formula, symmetry, theory, energy relative to the composition-weighted average of SrAsF and SrPF in their Cmcm forms [meV atom⁻¹]
AsF2PSr2, Pm, RPA@r²SCAN, 5.519